Simulation summary

- N at the Σ5 (310)[001] symmetric tilt grain boundary in fcc Ir, most stable site, one solute atom per 0.94 nm²: r²SCAN nearest Ir neighbour distance from the N solute 1.93 Å, Bader partial charge of the N impurity atom -0.88 e, Voronoi cell volume of the N solute 10.7 Å³